First-principles data

## intermetallic RuIr$_7$ [Fm$\bar{3}$m, No. 225], platinum at the iridium position ($\mathrm{Pt_{Ir}}$) (next to 12 Ir), sublattice concentration 1/28
r2SCAN results
ΔE$_{sub}$: 0.2 eV

## (001)-oriented TlO$_4$Br surface [Pnma, No. 62], film thickness 3.8 Å
MS0 results
conduction band minimum below the vacuum level: 3.6 eV

## Mo$_2$C (molybdenum carbide) [Pnnm, No. 58], (010) face, film thickness 10.4 Å
PET-OMat-S (machine-learned potential) results
specific surface energy: 2.8 J/m2

## Hf6In2N [P-3m1], (0001) surface, 15.3 Å film
PBEsol results
specific surface energy: 1.9 J/m2

## Ca$_3$YHf$_2$As$_6$ (calcium yttrium hafnium arsenide) [C2/m, No. 12], (010) face, film thickness 11.9 Å
PBEsol results
WF: 4.5 eV

## Mn$_3$B$_2$O$_6$ [Pnnm, No. 58], arsenic at the oxygen position ($\mathrm{As_{O}}$) (site 2 of 2), sublattice concentration 1/24
r2SCAN+rVV10 results
remark: not the ground state
theoretical widest DOS gap near the Fermi level E$_F$: 1.083 eV
theoretical energy gap between occupied and unoccupied states: 0.428 eV

## La$_2$NiCuGe$_2$ (lanthanum nickel copper germanide) [P$\bar{6}$m2, No. 187], (11$\bar{2}$0) face, film thickness 8.3 Å
r2SCAN+rVV10 results
specific surface energy: 1.5 J/m2

## (001)-oriented pyroxene SrCoGe$_2$O$_6$ surface, film thickness 7.9 Å
HSE12 results
theoretical bandgap energy: 4.7 eV

## Mg$_4$CdZnSe$_6$ (magnesium cadmium zinc selenide) [P2/m, No. 10], neutral vacant selenium site ($\mathrm{Va_{Se}}$) (site 4 of 4), 24-atom host supercell, chemical potentials taken from the elemental phases
PBEsol results
remark: doubtful
formation enthalpy: 3.5 eV

## Hf$_3$S$_2$SeTe$_3$ [R3, No. 146], isolated sheet, 1-layer slab
mBEEF results
remark: doubtful: it includes the strain energy of another functional's geometry
E$_{form}$: -1.2 eV/atom

## AuInTe$_2$ (gold indium telluride) [I$\bar{4}$2m, No. 121], (001) face, film thickness 6.9 Å
LDA results
remark: doubtful: it includes the strain energy of another functional's geometry
specific surface energy: 0.1 J/m2

## intermetallic Y$_3$CuGa$_2$Al$_3$ [P$\bar{6}$2m, No. 189]
MACE-MPA-0 (machine-learned potential) results
mean atomic volume: 20 A^3/atom

## BiF3 [Cmcm], (001) surface, 10.9 Å film
HSE06 results
specific surface energy: 0.3 J/m2

## (10$\bar{1}$0)-oriented intermetallic CaLa$_2$Ag$_6$ surface [P6/mmm, No. 191], film thickness 14.3 Å
HSE06 results
density of states within about 0.2 eV of the Fermi energy: 0.606 states/eV per atom

## (100)-oriented intermetallic Ir$_2$Co surface [C2/m, No. 12], film thickness 18.6 Å
r2SCAN+rVV10 results
remark: doubtful: it includes the strain energy of another functional's geometry
specific surface energy: 3.4 J/m2

## (100)-oriented intermetallic Ta$_4$Rh$_5$ surface [I4/mmm, No. 139], film thickness 4.2 Å
HSE06 results
remark: doubtful: it includes the strain energy of another functional's geometry
specific surface energy: 2.9 J/m2

## TiMo$_3$Si$_2$C$_6$ [P3m1, No. 156]
optB88-vdW results
density of states within about 0.4 eV of the Fermi energy: 0.439 states/eV per atom

## In3GaSe4 [Cm]
HISS+SOC results
theoretical bandgap energy: 1.5 eV

## Cd$_4$TeSe$_2$S [Pm, No. 6]
mBJ results
theoretical bandgap energy: 1.6 eV

## Sr6GeN2 [C2/m], (010) surface, 10.5 Å film
r2SCAN+D3(BJ) results
theoretical bandgap energy: 0.0 eV

## CoSi$_4$ (cobalt silicide) [I4/mmm, No. 139], germanium at the silicon position ($\mathrm{Ge_{Si}}$), sublattice concentration 1/20
r2SCAN results
density of states within about 0.4 eV of the Fermi energy: 0.252 states/eV per atom

## Ba$_2$Au$_4$In$_3$Sb (barium gold indium antimonide) [P$\bar{4}$m2, No. 115], neutral vacant barium site ($\mathrm{Va_{Ba}}$), 30 atoms per supercell
r2SCAN+SOC results
density of states within about 0.4 eV of the Fermi energy: 0.460 states/eV per atom

## ScFe$_4$Si$_2$ (scandium iron silicide) [P4$_2$/mnm, No. 136], (001) face, film thickness 9.3 Å
mTASK results
net spin moment: 1.5 Bohr magnetons per atom

## Ga$_2$AlNAs$_2$ [P3m1, No. 156], carbon at the nitrogen position ($\mathrm{C_{N}}$) (next to 1 Al), with 25% carbon
HSEsol results
density of states within about 0.4 eV of the Fermi energy: 0.120 states/eV per atom

## MgCd$_2$ZnS$_4$ (magnesium cadmium zinc sulfide) [R3m, No. 160]
r2SCAN results
mean atomic volume: 23 A^3/atom

## Zn$_6$S$_5$Se [Pm, No. 6], neutral sulfur interstitial ($\mathrm{S_{i}}$), 24-atom host supercell, chemical potentials taken from the elemental phases
r2SCAN results
formation enthalpy: 2.6 eV

## LaO$_3$ (lanthanum oxide) [Cmcm, No. 63], (001) face, film thickness 4.2 Å
PET-MAD-S 1.6 (machine-learned potential) results
specific surface energy: 0.6 J/m2

## α-K$_2$ZnBr$_4$, neutral vacant potassium site ($\mathrm{Va_{K}}$) (site 1 of 2), 28-atom host supercell, chemical potentials taken from the elemental phases
LDA results
remark: doubtful: it includes the strain energy of another functional's geometry
formation enthalpy: 4.9 eV

## NaLuSe2 [R-3m], (11-20) surface, 4.0 Å film
PBEsol results
theoretical lowest direct bandgap: 2.567 eV

## In$_2$Al$_4$As$_5$Sb [P3m1, No. 156], gallium at the aluminum position ($\mathrm{Ga_{Al}}$) (site 2 of 4), sublattice concentration 1/16
r2SCAN results
ΔE$_{sub}$: 0.4 eV

## (010)-oriented Al$_5$P$_4$As surface [Cm, No. 8], film thickness 7.8 Å
LDA results
remark: doubtful: it includes the strain energy of another functional's geometry
specific surface energy: 1.0 J/m2

## Nb$_5$Si$_3$ (niobium silicide) [P6$_3$/mcm, No. 193], manganese at the silicon position ($\mathrm{Mn_{Si}}$), sublattice concentration 1/12
r2SCAN results
length of lattice vector a: 7.534 angstrom
lattice constant c: 5.250 angstrom
average distance from the dopant site to its 11 nearest neighbors: 2.735 angstrom
ΔV$_{atom}$/V$_{atom}$: -0.173 %